Calculated properties

formula, space group, theory, formation energy from the elements [eV per atom]
CdAl2, P-3m1, DFT-r2SCAN, 0.12
trigonal Ta₃S₄, #164, DFT-r2SCAN, -0.98
monoclinic ZnCu₂GeSeS₃, #8, r2SCAN+rVV10, -0.52
triclinic Co₄MgP₁₂O₃₆, #1, DFT-r2SCAN, -2.15